{"compound": "low-cristobalite SiO2(101) (single-silanol coverage: 4.9 nm⁻²)", "system": "band of the antisymmetric N-H stretch of NH2 bonded to N and Ru (one mode per cell) at the reacting site after the step O-Ru(EtCp)* + N2H4 → O-Ru(NHNH2)* + EtCpH (earlier: Ru(EtCp)(dmpd) binds at O-H and loses dmpd as Hdmpd; dmpd = 2,4-dimethylpentadienyl), 1.6 nm² surface cell", "method": "GGA-PBEsol", "remark": "the product may have lower forms", "average length of the stretching bonds [Å]": 1.028}
{"compound": "adsorbate-free Mo(110)", "system": "band of the symmetric C-H stretch of CH3 bonded to Al (one mode per cell) at the reacting site after the step AlMe2(OiPr) → AlMe(OiPr)* + Me*, 1.1 nm² surface cell", "method": "rev-vdW-DF2", "remark": "the product may have lower forms", "average length of the stretching bonds [Å]": 1.103}
{"compound": "(0001)-oriented β-Si3N4 with 6.0 NH2 and 6.0 NH surface species per nm²", "system": "band of the Si-N stretch of NH2 bonded to Si (mixed with the bend of NH bonded to two Si; motion of the slab's own bonds; 2 modes per cell) at the reacting site after the step N-HfCl3* + NH3 → N-HfCl2(NH2)* + HCl (earlier: HfCl4 binds at N-H and loses Cl as HCl), 1.5 nm² surface cell", "method": "r2SCAN+rVV10", "remark": "the product may have lower forms", "average length of the stretching bonds [Å]": 1.738, "bond-parallel Cartesian force constant k∥ between the two bonded atoms [eV/Å²]": 18.5, "participation of the named motion in the band [%]": 34}
{"compound": "Ru(0001)-(2×2)-O (hcp hollow, 1/4 ML)", "system": "band of the antisymmetric Ru-O stretch of O bonded to In and three Ru (2 modes per cell) at the reacting site after the step InMe3 → InMe2* + Me*, 1.0 nm² surface cell", "method": "rev-vdW-DF2", "remark": "the product may have lower forms", "average length of the stretching bonds [Å]": 2.080}
{"compound": "Si(100)-(2×1), with one H on each dimer atom", "system": "band of the antisymmetric Si-O stretch of O bonded to C and Si (mixed with the O-C stretch of CH3 bonded to O; one mode per cell) at the reacting site after the step Si-H* + Si(nPr)(OMe)3 → Si-Si(nPr)(OMe)2* + MeOH, 1.2 nm² cell", "method": "GGA-PBEsol", "remark": "the product may have lower forms", "average length of the stretching bonds [Å]": 1.658}